DFT results

With r2SCAN meta-GGA, we obtain for LaRhSn3 in P2/m an Im ε_inter at ħω = 0.5 eV of 38, an Im ε_inter at ħω = 0.75 eV of 19, an Im ε_inter at ħω = 1 eV of 14, an Im ε_inter at ħω = 1.25 eV of 15, an Im ε_inter at ħω = 1.5 eV of 17 and an Im ε_inter at ħω = 2 eV of 17.

Calculations on RbTiF4 in Cmcm with r2SCAN+U yield a magnitude of e²qQ/h at the Ti site of 18.5 MHz and a highest nuclear quadrupole resonance frequency of titanium of 3.96 MHz.

With r2SCAN meta-GGA, we obtain for Ti6MoBi2 in P-62m a distance between the nearest titanium and molybdenum atoms of 2.54 Å and a distance between the nearest titanium and bismuth atoms of 2.90 Å.

With r2SCAN+rVV10, we obtain for NaLi2PuBr8 in P-1 a distance between the nearest lithium and bromine atoms of 2.45 Å, a distance between the nearest plutonium and bromine atoms of 2.66 Å and a distance between the nearest sodium and bromine atoms of 2.84 Å.

Calculations on AcScNpO6 in P-31c with r2SCAN meta-GGA yield an energy above the convex hull of 0.0 meV atom⁻¹, a cohesive energy of 6.74 eV per atom, a mass density of 7.11 g/cc and a SOC-corrected formation energy of -3.555 eV per atom.

Calculations on Co3Ir5 in C2/c with r2SCAN meta-GGA yield a second-order elastic constant C46 of 11.6 GPa.

Calculations on Zr4InAlN2 in P-6m2 with r2SCAN meta-GGA yield a volume-normalised absorption cross-section of a small spherical particle in water over 400–700 nm of 14 μm²/μm³ and a volume-normalised absorption cross-section of a small spherical particle in water over 700–1350 nm of 5.3 μm²/μm³.

With r2SCAN meta-GGA, we obtain for KTP-type RbSnO(AsO4) a volume per atom of 15.9 A^3/atom.

Calculations on BaCoP2O7 in P-1 with r2SCAN+U yield a bulk modulus of 61 GPa.

Calculations on rhombohedral YOF in R-3m with r2SCAN meta-GGA yield a F-site Vzz of 1.09 ×10²¹ V/m² and a F quadrupolar asymmetry parameter ηQ of 0.00.

Calculations on Ba2MgBi2 in Cmc2_1 with r2SCAN+rVV10 yield a rigidity modulus of 16.8 GPa, an E of 42.3 GPa, a lateral contraction ratio ν of 0.26, a mass density of 5.98 g/cc, a B of 28.7 GPa and a Ranganathan–Ostoja-Starzewski anisotropy index of 0.85.

With r2SCAN meta-GGA, we obtain for Co2Se3 in P-31c a calculated band gap of 0.00 eV.

Calculations on RhPt3Sb4 in P2/m with r2SCAN meta-GGA yield a bulk modulus of 141 GPa.

Calculations on Ti2Fe3Ge in P6_3/mmc with r2SCAN meta-GGA yield an average QTAIM atomic volume of Ti of 10.8 Å^3, an average QTAIM atomic volume of Fe of 13.9 Å^3 and an average QTAIM atomic volume of Ge of 17.1 Å^3.

With r2SCAN meta-GGA, we obtain for TbAgPb in P6_3mc an electronic density of states N(EF) with SO coupling of 0.12 per eV per atom.

With r2SCAN meta-GGA, we obtain for La2PdCu5 in Cmcm a volume per atom of 18.4 A^3/atom.

With r2SCAN meta-GGA, we obtain for SrCuGaF6 in C2 a Sr-site Vzz of -1.54 ×10²¹ V/m², a Sr quadrupolar asymmetry parameter ηQ of 0.46, a magnitude of e²qQ/h at the Sr site of 11.4 MHz, a highest nuclear quadrupole resonance frequency of strontium of 1.86 MHz, a Cu-site Vzz of -4.27 ×10²¹ V/m² and a Cu quadrupolar asymmetry parameter ηQ of 0.48.

Calculations on Sc3Rh4Al in R-3m with r2SCAN meta-GGA yield a distance between the nearest scandium and rhodium atoms of 2.63 Å and a distance between the nearest rhodium and aluminum atoms of 2.69 Å.

With r2SCAN meta-GGA, we obtain for AgIn(SeO4)2 in R-3 a distance between the nearest selenium and oxygen atoms of 1.62 Å, a distance between the nearest indium and oxygen atoms of 2.16 Å and a distance between the nearest silver and oxygen atoms of 2.90 Å.

Calculations on Y5Co2 in C2/c with r2SCAN meta-GGA yield a distance between the nearest yttrium and cobalt atoms of 2.66 Å.

Calculations on AcAgOS in P4/nmm with r2SCAN meta-GGA yield an electron effective mass in the ab plane of 0.28 m₀ and an electron effective mass me* along the c direction of 0.37 m₀.

Calculations on Y6ZnSe4 in Cmcm with HSE06 hybrid DFT yield a calculated band gap of 0.00 eV.

Calculations on CsTlPdCl4 in Pmmm with HSE06 hybrid DFT yield a calculated Eg^dir of 2.91 eV, a calculated band gap including spin-orbit coupling of 2.77 eV and a calculated SOC-corrected minimum direct gap of 2.90 eV.

Calculations on Y2SbH3 in C2/m with r2SCAN meta-GGA yield a me* (DOS) of 0.84 m₀, an electron effective density of states (Nc) at 300 K of 1.9e+19 cm^-3, an energy difference between the first and second conduction bands of 0.94 eV, an effective mass of a hole (m*h) of 0.30 m₀, a density of states effective mass of holes of 0.50 m₀ and an effective density of states in the valence band at 300 K of 8.8e+18 cm^-3.